adsorbate-free Cu (111) facet, surface Cu atom (bonded to 9 Cu, and to O of the adsorbate; 0.1 Å above the adsorbate-free surface's top heavy atom; one of 4 alike) beside intact adsorbed Sn(OMe)4, adsorbate coverage of 1.14 per nm² by r²SCAN on r²SCAN+rVV10 geometries (remark: partly dissociated, with a bond stretched by over 18%) => Bader charge of Cu (ground state) 0.19 e, Bader charge of Cu (with the core hole, counting its charge) 0.69 e, range of the initial-state Cu 2p3/2 shifts over the like atoms (highest less lowest) 0.15 eV
titanium monosilicide (TiSi) (space group Pnma, orthorhombic), Cu hopping between interstitial positions, cell edges ordered b < c < a by r²SCAN => Bader charge of Cu (at the transition state) -0.89 e, magnetic moment of Cu (at the transition state) 0 μB, relaxation volume (at the transition state) 18.3 Å³, shortest Cu-Ti distance (at the transition state) 2.14 Å, shortest Cu-Si distance (at the transition state) 2.18 Å
TaN (space group P-6m2), cleavage through a sheet of Cu on Ta sites in the (10-10) plane, WC-type structure, 2.95 Cu per nm² or 1 per 4 primitive cells of the plane, neutral cell, cut between atomic planes 1.70 Å apart, with N outermost on one side and Ta on the other, with Cu on the relaxed surface after cleaving, on the side cut with Ta outermost by r²SCAN (remark: r2SCAN probably overstates the clean faces' magnetism) => Bader charge of Cu 0.26 e, shortest Cu-N distance 2.284 Å, height of Cu above the outermost host atom -0.77 Å
bare Cu2O(111), surface Cu atom (bonded to H and 2 O; 0.6 Å below the adsorbate-free surface's top heavy atom) beside reacted SiH4 (split into SiH3 (on Cu and O) and H (on Cu)), coverage 0.81 per nm² by r²SCAN on r²SCAN+rVV10 geometries (remark: another termination may be more stable; the surface is metastable, as it has a lower form; includes a rearrangement of the slab; other products may be lower) => Bader charge of Cu (ground state) 0.54 e, Bader charge of Cu (with the core hole, counting its charge) 1.07 e
α-alumina (space group R3̄c, rhombohedral), Mg_Al–Cuᵢ complex, charge 0, atom: Cu with 6 O at 2.08 Å, 1 Mg at 2.15 Å and 1 Al at 2.19 Å, part of the defect by r²SCAN => Bader charge of Cu (ground state) 0.56 e